Computed values

cubic VCrRu₂ (space group No. 225), j: 0.6, double counting: fixed, bands: r2scan, kelvin: 600 by r2SCAN+DMFT at 600 K with J = 0.6 eV and a fixed double counting -> DMFT magnetic-ion character of the band-edge states (lesser of the two edge values, 0 if there is no gap or a broad band defines it) 0.00 %
rhombohedral Co₁₂Rh₁₃H₇ (space group No. 166), double counting: fixed, bands: r2scan, kelvin: 600 by r2SCAN+DMFT at 600 K with a fixed double counting -> DMFT magnetic-ion character of the band-edge states (lesser of the two edge values, 0 if there is no gap or a broad band defines it) 0.00 %